Simulation summary

Ag1 Cu2 In1 Pd2 [P3m1] | r2SCAN | N(E) within ~0.2 eV of EF 0.309 states/eV per atom
Ca1 Cd4 Sr5 [P4/mmm] | vdW-DF-cx | N(E) within ~0.2 eV of EF 0.779 states/eV per atom
HfIr [P4/mmm], on the lattice of NbIr | WC | N(E) within ~0.2 eV of EF 0.794 states/eV per atom | average electron speed at the Fermi level 6.450 10⁵ m/s
Ti4CrS4 [I4/m] | r2SCAN | N(E) within ~0.2 eV of EF 0.442 states/eV per atom
Ru2B3 [P63/mmc], at 5 GPa | r2SCAN | N(E) within ~0.2 eV of EF 0.186 states/eV per atom
Ga2 La1 [P6/mmm], under uniaxial strain of +2% in the [1-100] direction, other dimensions fixed | LDA | N(E) within ~0.2 eV of EF 0.591 states/eV per atom | average electron speed at the Fermi level 4.291 10⁵ m/s | elastic strain energy 4.611 meV/atom | tension-positive uniaxial stress 3.298 GPa
Co1 Ni1 Ru4 Ta2 [P4/mmm], -1% uniaxial deformation along [001] | r2SCAN | N(E) within ~0.2 eV of EF 0.955 states/eV per atom | tension-positive uniaxial stress -1.603 GPa
Cd3 Y1 [Cmcm], at a pressure of 2 GPa | HISS | N(E) within ~0.2 eV of EF 0.382 states/eV per atom
cubic Nb3Sn, +0.8% uniaxial deformation along [001] | MS-PBEl | N(E) within ~0.2 eV of EF 1.338 states/eV per atom
Zr2CoSi2 [C2/m], +1.5% uniaxial strain along [001], other dimensions held | r2SCAN | N(E) within ~0.2 eV of EF 0.677 states/eV per atom | elastic strain energy 3.208 meV/atom | tension-positive uniaxial stress 4.320 GPa
C1 N1 Nb1 Ta1 [R-3m] | AM05 | N(E) within ~0.2 eV of EF 0.275 states/eV per atom
C1 O1 V2 [P63/mmc], strained +1.2% in shear between [0001] and [1-100] | WC | N(E) within ~0.2 eV of EF 0.607 states/eV per atom
Ge1 Hg2 Na2 Sn1 [P-6m2] | AM05 | N(E) within ~0.2 eV of EF 0.324 states/eV per atom
Cu1 Ga4 Ir3 La2 [P-4m2], (110) in-plane biaxial strain of +2%, no out-of-plane cell relaxation | HSE06 | N(E) within ~0.2 eV of EF 0.585 states/eV per atom | elastic strain energy 12.05 meV/atom | average of the two in-plane principal stresses (tension taken as positive) 4.854 GPa
C1 Mo2 [P-31m] | LAK | N(E) within ~0.2 eV of EF 0.614 states/eV per atom
Au3 Sb1 Sr4 [I4/mmm], (001) in-plane biaxial strain of +2%, no out-of-plane cell relaxation | HSE06 | N(E) within ~0.2 eV of EF 0.469 states/eV per atom | elastic strain energy 7.001 meV/atom | average of the two in-plane principal stresses (tension taken as positive) 1.708 GPa